PBE predicts that a neutral antimony-site vacancy (VSb) (next to 1 B and 3 Ga) in GaBSb₂ [R3m] (supercell size: 28 atoms, reference: pure elements) (remark: doubtful: it includes the strain energy of another functional's geometry) has a formation energy E_f of 0.1 eV.

PET-OMat-S (machine-learned potential) gives CuInSSe [Cc] a lowest zone-centre optic mode frequency (negative when imaginary) of 59.71 1/cm.

vdW-DF predicts that a phosphorus-for-carbon substitution (PC) (site 1 of 3) in a sheet of PbSi₃C₃Sn (with 16.7% phosphorus) (remark: doubtful) has a WF of 4.0 eV.

PBEsol predicts that a neutral fluorine-site vacancy (VF) (site 1 of 3) in MnFe₃F₈ (manganese iron fluoride) [Cmmm] (supercell of 24 atoms) (remark: not the ground state; doubtful: the k-mesh, or the interpolation on it, may be too coarse) has a net spin magnetic moment per cell of 33.07 Bohr magnetons.

PBEsol gives the (001) facet of manganese disulfide (MnS₂) [Pa3̄] (10.9 Å thick film) a density of states within about 0.2 eV of the Fermi energy of 0.760 states/eV per atom, an electron spin polarization in an energy window around EF of -59.88 % and a maximum local spin moment of 2.639 Bohr magnetons.

PBE predicts that the (110) surface of LiAg2Cd [Fm-3m] (4.6 Å film) has a γ_surf of 0.6 J/m².

PBEsol gives SnGeTe₂(110) [P4/mmm] (9.2 Å thick film) (remark: doubtful) a WF of 4.0 eV.

PBE gives MgCdZn₂Se₄ (magnesium cadmium zinc selenide) [Pm] a volumetric mass density of 4.670 g cm⁻³, a mean nearest-neighbor separation of 2.524 Å, an average distance between Cd and its 4 nearest neighbours of 2.651 Å and an average distance between Mg and its 4 nearest neighbours of 2.569 Å.

PBE predicts that Ti₂TaVO₈ (titanium tantalum vanadium oxide) [P1] has a formation energy of -2.8 eV/atom.

revPBE+D3 gives the (112̄0) facet of MgCdS₂ (magnesium cadmium sulfide) [P3m1] (6.2 Å thick film) (remark: doubtful: it includes the strain energy of another functional's geometry) a γ_surf of 0.7 J/m².

HSE06+D3(BJ)-ATM gives Ag5PS4 [Cmc21] a calculated bandgap of 1.7 eV.

r2SCAN gives a phosphorus-for-silicon substitution (PSi) (site 4 of 9) in GeSi₉ [R3m] (site fraction 1/27) (remark: doubtful: it includes the strain energy of another functional's geometry) a substitution energy E_sub of 0.4 eV.

PBEsol predicts that a two-dimensional (2D) nanosheet of SnGeSe₂ (remark: doubtful) has an ionization potential of 4.2 eV.

PBEsol predicts that the (112̄0) facet of HgZnSe₂ (mercury zinc selenide) [P3m1] (4.1 Å thick film) has a mean nearest-neighbor separation of 2.421 Å, a separation of the film's two opposite outermost atomic planes of 2.718 Å and a separation of the closest pair of atoms of 2.370 Å.

PBE gives a fluorine-for-oxygen substitution (FO) (next to 1 Hf) in Pb₂HfTiO₆ (lead hafnium titanium oxide) [Pmm2] (with 8.33% fluorine) (remark: doubtful) a net spin magnetic moment per cell of 0.001 Bohr magnetons and a maximum local spin moment of 0.001 Bohr magnetons.

CHGNet 0.3.0 (machine-learned potential) predicts that the (110) facet of galena (lead sulfide) [Fm3̄m] (12.7 Å thick film) has a γ_surf of 0.2 J/m².